First-principles data

Y₂Cu₂Tl in No. 65 | r²SCAN | ΔHf: -0.36 eV/atom
KBa₂IO₆ in No. 14 | r²SCAN | ΔHf: -1.94 eV/atom
Fe6RhAs in I4/mmm | r²SCAN | ΔHf: -0.04 eV/atom
K₂CaSn in No. 225 | r2SCAN+rVV10 | ΔHf: -0.03 eV/atom